shorted MIM capacitor with a wurtzite Al<sub>0.67</sub>Sc<sub>0.33</sub>N(0001) dielectric and W(110) electrodes, 8 cation planes thick, ordered alloy with zigzag chains of the rarer cation, bcc W strained to fit the film, abrupt single-domain model, with 1/3 N removed for each outermost cation at its top interface, polarized toward the top interface | HSE06 band edges on the r2SCAN+rVV10 line-up (remark: this method missed its lab check) | electron barrier height for polarization directed away from the interface: 1.33 eV | electron injection barrier at the electrode to which the polarization points: 1.48 eV | Schottky barrier for holes Φ<sub>Bp</sub> (P away from the contact): 2.91 eV | hole Schottky barrier height with polarization pointing toward the interface: 2.76 eV
short-circuited Ru(0001)/wurtzite AlN(0001)/Ru(0001) capacitor, 8 cation planes thick, hcp Ru strained to fit the film, abrupt single-domain model, with 1 N added for each outermost cation at its top interface, polarized away from the top interface | r2SCAN+rVV10 (remark: the same calculation in HSE06 missed its lab check) | electron barrier height for polarization directed away from the interface: 3.32 eV | electron injection barrier at the electrode to which the polarization points: 3.21 eV | Schottky barrier for holes Φ<sub>Bp</sub> (P away from the contact): 1.60 eV | hole Schottky barrier height with polarization pointing toward the interface: 1.71 eV
metal-ferroelectric-metal stack of (111)-oriented Pca2_1 Hf<sub>0.5</sub>Zr<sub>0.5</sub>O<sub>2</sub> and Pt(111) electrodes at zero bias, 10 cation planes thick, ordered alloy, fcc Pt strained to fit the film, abrupt single-domain model, polarization counted from cubic fluorite | TASK on r2SCAN+rVV10 geometries (remark: the same calculation in HSE06 missed its lab check; an electrode reconstructed) | electron barrier height for polarization directed away from the interface: 2.90 eV | electron injection barrier at the electrode to which the polarization points: 2.85 eV | Schottky barrier for holes Φ<sub>Bp</sub> (P away from the contact): 2.42 eV | hole Schottky barrier height with polarization pointing toward the interface: 2.47 eV
shorted capacitor of monoclinic (P21/c) Hf0.5Zr0.5O2 (001) between Ni(001) electrodes, 8 cation planes thick, ordered alloy, clamped to the polar phase's lattice, twofold axis a along the polar phase's long axis, fcc Ni strained to fit the film, abrupt single-domain model | HSE06 band edges on the r2SCAN+rVV10 line-up (remark: this method missed its lab check) | interfacial E<sub>C</sub> − E<sub>F</sub> (top and bottom average): 1.62 eV | hole injection barrier averaged over the top and bottom electrodes: 3.85 eV
(0001)-oriented wurtzite Al<sub>0.67</sub>Sc<sub>0.33</sub>N between short-circuited titanium-terminated TiN(111) electrodes, 8 cation planes thick, ordered alloy with zigzag chains of the rarer cation, rock-salt TiN strained to fit the film, abrupt single-domain model, with Mo in place of the metal of the electrode's first plane at its top interface, polarized toward the top interface | r2SCAN+rVV10 (remark: the same calculation in HSE06 missed its lab check; the electrode is strained by up to 5.6%) | electron barrier height for polarization directed away from the interface: 0.68 eV | electron injection barrier at the electrode to which the polarization points: 1.69 eV | Schottky barrier for holes Φ<sub>Bp</sub> (P away from the contact): 2.69 eV | hole Schottky barrier height with polarization pointing toward the interface: 1.68 eV
ferroelectric Pca2_1 Hf<sub>0.5</sub>Zr<sub>0.5</sub>O<sub>2</sub>(001) film sandwiched between O-terminated RuO<sub>2</sub>(100) electrodes under short-circuit conditions, 8 cation planes thick, ordered alloy, rutile RuO2 strained to fit the film, abrupt single-domain model, polarization counted from cubic fluorite, with 1/2 O removed and 1/2 N added for each outermost cation at its top interface, polarized away from the top interface | spin-polarized r2SCAN+rVV10 on geometries relaxed without spin (remark: the same calculation in HSE06 missed its lab check; an electrode reconstructed; sensitive to spin) | electron barrier height for polarization directed away from the interface: 2.89 eV | electron injection barrier at the electrode to which the polarization points: 1.82 eV | Schottky barrier for holes Φ<sub>Bp</sub> (P away from the contact): 1.70 eV | hole Schottky barrier height with polarization pointing toward the interface: 2.77 eV
polar Pca2_1 Hf<sub>0.5</sub>Zr<sub>0.5</sub>O<sub>2</sub>(001) slab between the (110) faces of two tungsten electrodes shorted together, 8 cation planes thick, ordered alloy, bcc W strained to fit the film, single domain, polarization counted from cubic fluorite, with Ge in place of all the outermost cations at its top interface, polarized toward the top interface | r2SCAN+rVV10 (remark: the same calculation in HSE06 missed its lab check; an interface reacted) | electron barrier height for polarization directed away from the interface: 1.47 eV | electron injection barrier at the electrode to which the polarization points: 1.35 eV | Schottky barrier for holes Φ<sub>Bp</sub> (P away from the contact): 3.13 eV | hole Schottky barrier height with polarization pointing toward the interface: 3.25 eV
a shorted capacitor of wurtzite Zn0.67Mg0.33O (0001) between Ti(0001) electrodes, 8 cation planes thick, ordered alloy with zigzag chains of the rarer cation, hcp Ti strained to fit the film, single domain | HSE06 band edges on the r2SCAN+rVV10 line-up (remark: this method missed its lab check; an electrode reconstructed; an interface reacted; a band edge is near the Fermi level in r2SCAN+rVV10, so carriers may spill into the film) | electron barrier height for polarization directed away from the interface: -0.10 eV | electron injection barrier at the electrode to which the polarization points: 0.16 eV | Schottky barrier for holes Φ<sub>Bp</sub> (P away from the contact): 3.55 eV | hole Schottky barrier height with polarization pointing toward the interface: 3.29 eV
shorted MIM capacitor with a wurtzite AlN(0001) dielectric and Pt(111) electrodes, 8 cation planes thick, fcc Pt strained to fit the film, abrupt single-domain model, with 2/3 N added for each outermost cation at its top interface, polarized toward the top interface | HSE06 band edges on the r2SCAN+rVV10 line-up (remark: this method missed its lab check; an electrode reconstructed) | electron barrier height for polarization directed away from the interface: 3.60 eV | electron injection barrier at the electrode to which the polarization points: 3.37 eV | Schottky barrier for holes Φ<sub>Bp</sub> (P away from the contact): 2.07 eV | hole Schottky barrier height with polarization pointing toward the interface: 2.30 eV
a shorted capacitor of polar (Pca21) ZrO2 (001) between Ta-ended TaC(111) electrodes, 8 cation planes thick, rock-salt TaC strained to fit the film, abrupt single-domain model, polarization counted from cubic fluorite | PBEsol on r2SCAN+rVV10 geometries (remark: the same calculation in HSE06 missed its lab check) | electron barrier height for polarization directed away from the interface: 0.69 eV | electron injection barrier at the electrode to which the polarization points: 1.42 eV
a shorted capacitor of tetragonal (P4mm) PbZr0.5Ti0.5O3 (001) between Ir(001) electrodes, 17 cation planes thick, ending in PbO, ordered alloy, fcc Ir strained to fit the film, abrupt single-domain model | LDA on r2SCAN+rVV10 geometries (remark: the same calculation in HSE06 missed its lab check) | electron barrier height for polarization directed away from the interface: 1.13 eV | electron injection barrier at the electrode to which the polarization points: 1.17 eV | Schottky barrier for holes Φ<sub>Bp</sub> (P away from the contact): 1.21 eV | hole Schottky barrier height with polarization pointing toward the interface: 1.17 eV
a shorted capacitor of polar (Pca21) Hf0.5Zr0.5O2 (001) between RuAl(110) electrodes, 8 cation planes thick, ordered alloy, CsCl-type RuAl strained to fit the film, abrupt single-domain model, polarization counted from cubic fluorite, with 1 O removed for each outermost cation at its top interface, polarized toward the top interface | PBEsol on r2SCAN+rVV10 geometries (remark: the same calculation in HSE06 missed its lab check; a band edge may be pinned at the Fermi level) | electron barrier height for polarization directed away from the interface: 1.20 eV | electron injection barrier at the electrode to which the polarization points: 0.27 eV | Schottky barrier for holes Φ<sub>Bp</sub> (P away from the contact): 2.80 eV | hole Schottky barrier height with polarization pointing toward the interface: 3.73 eV
polar Pca2_1 ZrO<sub>2</sub>(001) slab between the (110) faces of two tungsten electrodes shorted together, 8 cation planes thick, bcc W strained to fit the film, abrupt single-domain model, polarization counted from cubic fluorite, with 1/2 O removed and 1/2 N added for each outermost cation at its top interface, polarized away from the top interface | r2SCAN+rVV10 (remark: the same calculation in HSE06 missed its lab check) | electron barrier height for polarization directed away from the interface: 1.46 eV | electron injection barrier at the electrode to which the polarization points: 1.90 eV | Schottky barrier for holes Φ<sub>Bp</sub> (P away from the contact): 2.95 eV | hole Schottky barrier height with polarization pointing toward the interface: 2.51 eV
metal-ferroelectric-metal stack of (111)-oriented Pca2_1 Hf<sub>0.5</sub>Zr<sub>0.5</sub>O<sub>2</sub> and Ir(111) electrodes at zero bias, 6 cation planes thick, ordered alloy, fcc Ir strained to fit the film, abrupt single-domain model, polarization counted from cubic fluorite, with 1 O added for each outermost cation at its top interface, polarized away from the top interface | PBEsol with a finer k-mesh on r2SCAN+rVV10 geometries (remark: the same calculation in HSE06 missed its lab check) | electron barrier height for polarization directed away from the interface: 2.82 eV | electron injection barrier at the electrode to which the polarization points: 2.03 eV | Schottky barrier for holes Φ<sub>Bp</sub> (P away from the contact): 1.13 eV | hole Schottky barrier height with polarization pointing toward the interface: 1.91 eV
a shorted capacitor of polar (Pca21) Hf0.5Zr0.5O2 (001) between ZrN(001) electrodes, 8 cation planes thick, ordered alloy, rock-salt ZrN strained to fit the film, abrupt single-domain model, polarization counted from cubic fluorite | LDA on r2SCAN+rVV10 geometries (remark: the same calculation in HSE06 missed its lab check) | electron barrier height for polarization directed away from the interface: 1.01 eV | electron injection barrier at the electrode to which the polarization points: 0.98 eV | Schottky barrier for holes Φ<sub>Bp</sub> (P away from the contact): 2.98 eV | hole Schottky barrier height with polarization pointing toward the interface: 3.01 eV
a shorted capacitor of wurtzite ZnO (0001) between Ti(0001) electrodes, 8 cation planes thick, hcp Ti strained to fit the film, single domain | HSE06 band edges on the r2SCAN+rVV10 line-up (remark: this method missed its lab check; an electrode reconstructed; an interface reacted; carriers spilled into the film in r2SCAN+rVV10, so barriers and fields reflect a pinned band edge, not the interface) | electron barrier height for polarization directed away from the interface: -0.43 eV | electron injection barrier at the electrode to which the polarization points: 0.25 eV | Schottky barrier for holes Φ<sub>Bp</sub> (P away from the contact): 2.98 eV | hole Schottky barrier height with polarization pointing toward the interface: 2.29 eV